DFT results

Q: What does DFT-r2SCAN give for an H atom (neighbours In at 1.83 Å (which has 5 O), Zn at 2.01 Å (4 O); nearest O at 2.55 and 2.61 Å) at interstitial H (charge -1; as H on metal; nearest metals In at 1.8 Å, Zn at 2.0 Å, Zn at 2.4 Å, Zn at 2.5 Å and In at 3.2 Å) in InGaZnO$_{4}$ (amorphous, low density, 5.24 g/cm³) (remark: such values missed their lab check, which had only other elements; a learned potential made the glass; usually not the lowest form at this charge)?
A: The ²H quadrupole coupling constant C_Q is 0.037 MHz and the EFG asymmetry parameter η is 0.50.